Simulation summary

gaseous Zr(SiH3)(OMe)3, name: trimethoxo(silyl)zirconium by ωB97X-D3(BJ) → Hirshfeld charge on the Zr atom 0.75 e, Hirshfeld charge on the silyl ligand -0.21 e, Hirshfeld charge on each methoxo ligand -0.18 e
gaseous ZrCpBr3⁻, doublet, anion of: tribromo(cyclopentadienyl)zirconium by ωB97X-D3(BJ) → Hirshfeld charge on the Zr atom 0.32 e, Hirshfeld charge on the cyclopentadienyl ligand -0.27 e, least positive Hirshfeld charge on one Br atom -0.36 e, most positive Hirshfeld charge on one Br atom -0.33 e, Hirshfeld spin population on the Zr atom 0.66, Hirshfeld spin population on the cyclopentadienyl ligand 0.18